Computed values

* amorphous InGaZnO4 (cooled at 3 K/ps), O atom (neighbours Ga at 1.85 Å (which has 5 O), Zn at 2.15 Å (4 O), In at 2.23 Å (6 O), In at 2.25 Å (5 O); 2.44 Å from the defect) at an O vacancy (charge +2; the missing O was bonded to 2 In and 1 Ga; nearest metals Ga at 2.3 Å, In at 2.5 Å, Zn at 2.6 Å, In at 2.9 Å and Zn at 3.2 Å): r2SCAN with half a core hole (remark: such values missed their lab check; a learned potential made the glass; includes a lasting rearrangement of the glass) shift of the onset of the O K-edge absorption (relative to the same atom without the defect) 0.42 eV, shift of the centroid of the O K-edge absorption (relative to the same atom without the defect) 0.02 eV